wurtzite gallium nitride, manganese-lithium pair (Mn_Ga–Li_i), charge +1, spin 2, about C1 symmetry, nucleus: Ga with 4 N at 1.93 to 1.96 Å, 3.01 Å from the atom with the most spin by PBEsol on HSE06 geometries (remark: the sign means little, as η is near 1) → ⁶⁹Ga quadrupolar coupling constant CQ -7.29 MHz
β-Ga2O3 (C2/m), Mo on Ga's site, charge +1, spin 1, on the Ga site with 6 O at a mean 2.00 Å, about C1 symmetry, nucleus: Ga with 4 O at 1.82 to 1.87 Å, 3.4 Å from the atom with the most spin by HSE06 (remark: the sign means little, as η is near 1) → ⁶⁹Ga quadrupolar coupling constant CQ -22.7 MHz, η_EFG 0.91
InGaZnO4 (IGZO) (P2/m), tungsten-vacancy pair (W_In–V_Ga), Ga and Zn ordered in rows, charge -1, spin 1/2, on the In site with 6 O at a mean 2.19 Å, about C1 symmetry, nucleus: Ga with 5 O at 1.85 to 2.15 Å, 3.67 Å from the atom with the most spin by PBEsol on HSE06 geometries (remark: sensitive to the k-mesh) → ⁶⁹Ga quadrupolar coupling constant CQ 16.0 MHz, net spin within the atom's Voronoi cell 0.002 electrons
bixbyite indium oxide (Ia-3), gallium-molybdenum pair (Ga_In–Mo_In), charge +1, spin 1, on the In site with 6 O at a mean 2.18 Å and the In site with 6 O at a mean 2.19 Å, about C1 symmetry, nucleus: Ga with 6 O at 2.00 to 2.24 Å, part of the defect, 3.35 Å from the atom with the most spin by DD-PBE0 on HSE06 geometries → ⁶⁹Ga quadrupolar coupling constant CQ 18.4 MHz, net spin within the atom's Voronoi cell 0.010 electrons
HfZrO4 (HZO) (Pc), gallium-yttrium pair (Ga_Hf–Y_Hf), polar orthorhombic phase, Hf and Zr in alternate (001) planes, charge -1, spin 1/2, about C1 symmetry, nucleus: Ga with 6 O at 1.95 to 2.10 Å, part of the defect, 1.95 Å from the atom with the most spin by DD-PBE0 on HSE06 geometries (remark: a lower, rearranged state exists; the sign means little, as η is near 1) → ⁶⁹Ga quadrupolar coupling constant CQ -13.7 MHz
w-aluminum nitride, gallium-hydrogen pair (Ga_Al–H_i), charge 0, spin 1/2, about Cs symmetry, nucleus: Ga with 4 N at 1.94 to 1.95 Å, part of the defect, 2.46 Å from the atom with the most spin by HSE06 (remark: this charge is never the stable one; the sign means little, as η is near 1) → ⁶⁹Ga quadrupolar coupling constant CQ -3.19 MHz, η_EFG 0.90